Simulation summary

r2SCAN run on 3C-SiC:In (F-43m, [In] = 1.8×10²¹ cm⁻³, 3.7% of C sites), neutral dopants in a periodic supercell, undoped r2SCAN lattice parameters, without SOC (remark: the same calculation in HSE06 missed its lab check) finished: computed change in the band gap on doping (between the host-like band edges) = 0.274 eV
TASK on r²SCAN geometries run on Si-doped GaSb (F-43m, 6.25% of Sb sites substituted, 1.1×10²¹ cm⁻³), neutral dopant repeated periodically, cell clamped at the dopant-free r2SCAN+rVV10 lattice, SO coupling ignored (remark: the same calculation in HSE06 missed its lab check) finished: computed change in the band gap on doping (between the host-like band edges) = 0.021 eV
HSE06 on r²SCAN geometries run on ZnTe (F-43m) with Cu on 6.25% of the Zn sites (1.1×10²¹ cm⁻³), periodic array of neutral dopants, at the undoped r2SCAN+rVV10 lattice, no spin-orbit coupling (remark: this method missed its lab check) finished: computed change in the band gap on doping (between the host-like band edges) = -0.117 eV
LAK on r²SCAN geometries run on heavily Sn-doped InAlP2 (P-4m2) with 3.12% substitution on the In sublattice (3.4×10²⁰ cm⁻³), neutral dopants arranged periodically in an ordered alloy, fixed undoped r2SCAN cell, without spin-orbit interaction (remark: not checked against measurements; its carriers are neither clearly free nor bound) finished: computed change in the band gap on doping (between the host-like band edges) = -0.020 eV
TASK on r²SCAN geometries run on cubic SrTiO3 (Pm-3m) with Zr on 3.7% of the Ti sites (6.2×10²⁰ cm⁻³), periodic array of neutral dopants, at the undoped r2SCAN lattice, no spin-orbit coupling (remark: the same calculation in HSE06 missed its lab check; forms that distort the whole host were lower) finished: computed change in the band gap on doping (between the host-like band edges) = 0.037 eV
LAK on r²SCAN geometries run on monoclinic β-Ga2O3 (C2/m) with 4.17% of the Ga atoms replaced by Lu (1.6×10²¹ cm⁻³), periodic neutral impurity centers of C_1h symmetry, 6 O in the first coordination shell, pristine r2SCAN lattice vectors, non-SOC calculation (remark: the same calculation in HSE06 missed its lab check) finished: computed change in the band gap on doping (between the host-like band edges) = 0.157 eV
r2SCAN run on bulk CdTe (F-43m) in which 6.25% of the tellurium sites are occupied by iodine (impurity density 9.0×10²⁰ cm⁻³), neutral dopant repeated periodically, cell clamped at the dopant-free r2SCAN+rVV10 lattice, SO coupling ignored (remark: the same calculation in HSE06 missed its lab check) finished: computed change in the band gap on doping (between the host-like band edges) = 0.009 eV
r2SCAN run on heavily P-doped ZnO (P6₃mc) at a doping level of 5.9×10²⁰ cm⁻³ (1.39% of Zn replaced), neutral dopants in a periodic supercell, lattice constants fixed at the undoped r2SCAN values, 3m site symmetry, without SOC (remark: the same calculation in HSE06 missed its lab check) finished: computed change in the band gap on doping (between the host-like band edges) = -0.108 eV
TASK on r²SCAN geometries run on anatase TiO2 (I41/amd) doped with F on 3.12% of the O sites (1.8×10²¹ cm⁻³), neutral dopants in a periodic supercell, undoped r2SCAN lattice parameters, without SOC (remark: the same calculation in HSE06 missed its lab check) finished: computed change in the band gap on doping (between the host-like band edges) = 0.165 eV
r2SCAN run on Ge-doped AlP (F-43m, 6.25% of Al sites substituted, 1.5×10²¹ cm⁻³), neutral dopants in a periodic supercell, undoped r2SCAN lattice parameters, without SOC (remark: the same calculation in HSE06 missed its lab check; its carriers are neither clearly free nor bound) finished: computed change in the band gap on doping (between the host-like band edges) = -0.009 eV
r2SCAN run on Sn-doped AlAs (F-43m, 6.25% of Al sites substituted, 1.4×10²¹ cm⁻³), neutral dopants in a periodic supercell, undoped r2SCAN lattice parameters, without SOC (remark: the same calculation in HSE06 missed its lab check) finished: computed change in the band gap on doping (between the host-like band edges) = -0.022 eV
TASK on r²SCAN+rVV10 geometries run on γ-InSe (R3m) with Cd on 2% of the In sites (3.4×10²⁰ cm⁻³), bulk layered crystal, periodic array of neutral dopants, site beside 3 Se and 1 In (in its layer's upper half, along z), at the undoped r2SCAN+rVV10 lattice, site symmetry 3m, no spin-orbit coupling (remark: the same calculation in HSE06 missed its lab check; another form is close in energy, and other methods may prefer it) finished: computed change in the band gap on doping (between the host-like band edges) = -0.015 eV